Calculated properties

1. polar o-phase (Pca21) HfO$_2$ (111) film with 6 layers of metal ions and vacuum on both sides, polar axis c, with 1 × (OH⁻ added on the positive face and H⁺ added on the negative face), doped with 1 Si for Hf per 45 Å² cell, dopants in the middle layers: r2SCAN on r2SCAN+rVV10 geometries (remark: not checked against measurements) Si solution energy E$_{sol}$ (α-cristobalite as source, monoclinic HfO$_2$ as by-product) 2.282 eV per Si